{"formula": "β-Si3N4(0001) with 6.0 Si-H and 6.0 NH per nm²", "case": "reaction N-H* + RuO4 → N-RuO3(OH)*, 1.50 nm² cell, gas at 10 Pa", "xc": "transition-state theory on r²SCAN+rVV10", "remark": "this method missed its lab check on sticking probabilities; an electron probably moves on adsorption; the product can fall back, so it assumes a further step that takes 1 s; with estimated vibrations", "log10 of the net turnover frequency in s⁻¹ at 150 °C, neglecting competing reactions": -23.0, "log10 of the net turnover frequency in s⁻¹ at 250 °C, neglecting competing reactions": -20.8, "log10 of the net turnover frequency in s⁻¹ at 350 °C, neglecting competing reactions": -19.4, "log10 of the net turnover frequency in s⁻¹ at 450 °C, neglecting competing reactions": -18.3}
{"formula": "methyl-terminated amorphous SiO₂ with residual OH (2.8 Si-CH₃ and 1.4 OH per nm²), a model of SiOCH", "case": "reaction O-H* + Ru(EtCp)(NC4H4) → O-Ru(EtCp)* + pyrrole (Ru(EtCp)(NC4H4) = (ethylcyclopentadienyl)(pyrrolyl)ruthenium) at a full inhibitor layer of bis(dimethylamino)dimethylsilane (bound by SiMe2(NMe2)2 + H* → SiC4H12N* + C2H7N; 0.7 per nm²), 1.45 nm² supercell, gas pressure 10 Pa", "xc": "transition-state theory on ωB97M-V//r²SCAN+rVV10", "remark": "not checked against measurements; from a constrained structure, not a true saddle; one patch of a glass that a learned potential made; the slab may have a lower form; the true top may be higher; with estimated vibrations", "log10 of the net turnover frequency in s⁻¹ at 150 °C, neglecting competing reactions": -12.8, "log10 of the net turnover frequency in s⁻¹ at 250 °C, neglecting competing reactions": -9.7, "log10 of the net turnover frequency in s⁻¹ at 350 °C, neglecting competing reactions": -7.7}